{"compound": "B20 RuGe", "space_group": "P213", "method": "HSE06, on the structure from r2SCAN", "electronic permittivity in HSE06": 22.92}
{"compound": "Al5As3Se3", "space_group": "#25", "method": "HSE06, on the structure from r2SCAN+rVV10", "electronic permittivity in HSE06": 6.60}
{"compound": "In2Se5", "space_group": "#12", "method": "HSE06, on the structure from r2SCAN+rVV10", "electronic permittivity in HSE06": 9.16}
{"compound": "quadruple perovskite SrCu3Sn4O12", "method": "HSE06, on the structure from r2SCAN+U", "electronic permittivity in HSE06": 4.28}